compound & space group & method & reflectance (450 nm) [%] & reflectance (550 nm) [%] & reflectance (633 nm) [%] & reflectance (650 nm) [%] \\
\hline
Y$_3$Au$_4$Al$_2$ & Amm2, #38 & r2SCAN meta-GGA & 53 & 53 & 55 & 55 \\
Y$_8$CAs$_3$Te$_4$ & R$\bar{3}$m, #166 & r²SCAN+rVV10 & 31 & 31 & 30 & 29 \\
Ti$_5$CrRu$_4$ & P4/mmm, #123 & r2SCAN meta-GGA & 60 & 59 & 58 & 57 \\
La$_4$Ge$_2$C & Cmce, #64 & r2SCAN meta-GGA & 44 & 42 & 42 & 42 \\
Rh2TaGa & I4/mmm & r2SCAN meta-GGA & 54 & 52 & 50 & 50 \\
LaScPd$_4$ & Cmcm, #63 & r2SCAN meta-GGA & 53 & 52 & 51 & 50 \\
Ti$_2$PdPt$_2$ & P4/mbm, #127 & r2SCAN meta-GGA & 48 & 53 & 52 & 51 \\
Ni$_2$RhB & Cmcm, #63 & r2SCAN meta-GGA & 56 & 63 & 67 & 67 \\